compound & theory & remark & rate per path of descending the step by a hop (25 °C) [s⁻¹] & rate per path of descending the step by a hop (100 °C) [s⁻¹] & rate per path of descending the step by a hop (250 °C) [s⁻¹] & rate per path of descending the step by a hop (400 °C) [s⁻¹] \\
\hline
isolated In(ads) at step B (triangular microfacet) of Al(111) & transition-state theory on RPBE with r²SCAN+rVV10's prefactor & the same calculation in r2SCAN+rVV10 missed its lab check on barriers; only a scale, as the barrier is under 3 kT & 6.1e+10 & 9.6e+10 & 1.6e+11 & 2.1e+11 \\
isolated W adatom at the A step of stepped Re(0001) (square microfacet) & transition-state theory on PBEsol with r²SCAN+rVV10's prefactor & the same calculation in r2SCAN+rVV10 missed its lab check on barriers & 5.6e-13 & 5.3e-08 & 0.024 & 34 \\